gaseous CoHF (name: fluorohydridocobalt) was studied in binary-encounter-Bethe (BEB) theory on Hartree-Fock orbitals with an ωB97M-V threshold (remark: not checked against measurements), where its total electron impact ionisation cross-section at 15 eV equals 0.490 Å² and its total electron impact ionisation cross-section at 20 eV equals 1.38 Å².
Within binary-encounter-Bethe (BEB) theory on G0W0 levels//ωB97X-D3(BJ), gaseous CH3F (name: fluoromethane) (remark: not checked against measurements) is found to have a total electron impact ionisation cross-section at 15 eV of 0.131 Å², a total electron impact ionisation cross-section at 20 eV of 0.758 Å², a total electron impact ionisation cross-section at 30 eV of 2.10 Å², a total electron impact ionisation cross-section at 50 eV of 3.47 Å², a total electron impact ionisation cross-section at 70 eV of 3.96 Å² and a total electron impact ionisation cross-section at 100 eV of 4.10 Å².